BaCaMoWO₈ [I-4, No. 82] | r²SCAN (remark: doubtful: it includes the strain energy of another functional's geometry) | energy of mixing ΔE_mix (reference states: BaCaW₂O₈ and BaCaMo₂O₈, both in space group I-4): -1.207 meV per atom